DFT results

formula & space group & method & remark & energy of mixing ΔE$_{mix}$ (reference states: Ga$_{4}$NAs$_{2}$Sb and Ga$_{4}$NP$_{2}$Sb, both in space group I$\bar{4}$2m) [meV per atom] \\
\hline
monoclinic Ga$_{4}$NAsPSb & C2, monoclinic & DFT-HSE06 & - & 0.179 \\
monoclinic Ga$_{8}$N$_{2}$As$_{3}$PSb$_{2}$ & C2, monoclinic & HSEsol & doubtful: it includes the strain energy of another functional's geometry & 0.168 \\